crystal  symmetry  theory  result
CaVO3F  P21/m  r²SCAN  mass per unit volume 3.10 g cm⁻³; E<sub>compound</sub> − E<sub>competing</sub> phases 42 meV/atom; atomisation energy per atom 5.82 eV per atom
V<sub>3</sub>TaO<sub>8</sub>  C2  r2SCAN+U fit to orders  magnon band width W<sub>mag</sub> (fit to spin configurations) 133 meV; Curie-Weiss temperature from energy mapping 190 K; T<sub>C</sub>^MFA (total-energy mapping) 212 K; spin wave stiffness coefficient from exchange constants fitted to spin configurations 147 meV Å²
FeNi<sub>2</sub>SbO<sub>6</sub>  R3  r2SCAN+U  volume per atom 11 Å^3/atom
FeMnBiSrO<sub>6</sub>  R3  r2SCAN+U  maximum magnetic moment on an individual atom 3.93 μB; saturation magnetisation μ_0M_s 0.80 T; lowest energy among non-FM spin configurations, referenced to FM 7 meV per magnetic atom
Rh<sub>3</sub>CoO<sub>6</sub>  R-3m  r2SCAN+U  mass per unit volume 6.91 g cm⁻³; E<sub>compound</sub> − E<sub>competing</sub> phases 223 meV/atom; DOS at E<sub>F</sub> 0.22 per eV per atom
Pb<sub>3</sub>RuLa<sub>5</sub>  P6<sub>3</sub>/mcm  r²SCAN  computed band-gap energy 0.0 eV
Mo<sub>2</sub>BaO<sub>7</sub>  P-1  r²SCAN  computed band-gap energy 3.6 eV
Sn2P2S6  Pc  r²SCAN  computed band-gap energy 2.4 eV
LaTiVO6  P-1  r²SCAN  mass per unit volume 4.84 g cm⁻³; E<sub>compound</sub> − E<sub>competing</sub> phases 49 meV/atom; atomisation energy per atom 6.62 eV per atom
Hf6V2Ge  Amm2  r²SCAN  mass per unit volume 11.60 g cm⁻³; E<sub>compound</sub> − E<sub>competing</sub> phases 88 meV/atom; atomisation energy per atom 5.86 eV per atom; DOS at E<sub>F</sub> 0.65 per eV per atom
NiMnY  Imma  r²SCAN  mass per unit volume 6.58 g cm⁻³; E<sub>compound</sub> − E<sub>competing</sub> phases 38 meV/atom; atomisation energy per atom 4.23 eV per atom; DOS at E<sub>F</sub> 0.55 per eV per atom
NiAs2S4  Pnma  r2SCAN+rVV10  maximum magnetic moment on an individual atom 1.34 μB; saturation magnetisation μ_0M_s 0.00 T; lowest energy among non-FM spin configurations, referenced to FM -30 meV per magnetic atom